* monoclinic O7Si2SrZr [P2_1/c]: DFT-r2SCAN modulus of the zirconium nuclear quadrupole coupling e²Qq/h 11.0 MHz, Zr NQR frequency ν_NQR (highest line) 3.25 MHz
* rhombohedral Ni2ThZn [R-3m]: DFT-r2SCAN modulus of the nickel nuclear quadrupole coupling e²Qq/h 18.8 MHz, Ni NQR frequency ν_NQR (highest line) 9.40 MHz, main component Vzz of the EFG tensor at Zn 9.13 ×10²¹ V/m², asymmetry parameter η of the Zn EFG tensor 0.00, modulus of the zinc nuclear quadrupole coupling e²Qq/h 26.9 MHz, Zn NQR frequency ν_NQR (highest line) 8.08 MHz